Simulation summary

We ran PBE on a (110)-oriented surface of Fe2CoNi (P4/mmm) (film 8.1 angstroms in thickness) (remark: doubtful: the cells may differ in a second way, such as a distortion that only some of them made, so their differences needn't come from the stated change) and found that its net magnetic moment is 1.97 μB/atom. When a film, in (001) orientation, of In (thickness ~7 Å, Ni replacing the outermost In atoms) is calculated with LDA, the net magnetic moment is 0.00 μB/atom.